Calculated properties

1. same-side S divacancy in free-standing single-layer 1T-ZrS₂: dielectric-dependent range-separated hybrid r2SCAN (remark: a shallow level, mostly set by the cell's size; depends on the cell's size; such values missed their lab check) (+/0) donor level above the valence band 2.20 eV, (+/0) donor level below the conduction band 0.66 eV, absolute (+1/0) transition level (vacuum level = 0) -5.31 eV